Ni2PdF6 in P-31m by r²SCAN+rVV10 → net magnetization 0.22 μ_B/atom